DFT results

Within PET-OMat-S (machine-learned potential), Lu8AsP3Sb4 [I4/mmm, no. 139] is found to have a B0 of 72 GPa. Within MACE-MPA-0 (machine-learned potential), Zr3Pd3Al2Ga [Amm2, no. 38] (remark: doubtful: it relaxed to a cell whose proportions differ from the given one's by over 8%) is found to have a B0 of 131 GPa. Hg4SSe2Te [P-4m2, no. 115] was studied in DFT-PBEsol, where its B0 equals 51 GPa. Within PET-OMat-S (machine-learned potential), GaCu2Ag [P4/mmm] is found to have a B0 of 108 GPa. Within DFT-PBEsol, MgWMn2B4 [Pmmm, no. 47] is found to have a B0 of 200 GPa. Within DFT-PBEsol, HfNiSi3 [Cmmm] is found to have a B0 of 162 GPa. Within MACE-MPA-0 (machine-learned potential), Mn2HgS2Te [Imm2, no. 44] (remark: not the ground state) is found to have a B0 of 38 GPa. Ti3FeRh2 [P4/mmm, no. 123] was studied in PET-OMat-S (machine-learned potential), where its B0 equals 180 GPa. Within SevenNet-0 (machine-learned potential), Ta3Ni [Pm-3n, no. 223] is found to have a B0 of 199 GPa. Within PET-OMat-S (machine-learned potential), Fe5Sn [P4/mmm] is found to have a B0 of 83 GPa. Within PET-OMat-S (machine-learned potential), Co2Au6Ni [Fmmm] is found to have a B0 of 138 GPa. ScAg5As [P4/mmm] (on the lattice of ScPd5As) was studied in MACE-MPA-0 (machine-learned potential), where its B0 equals 194 GPa.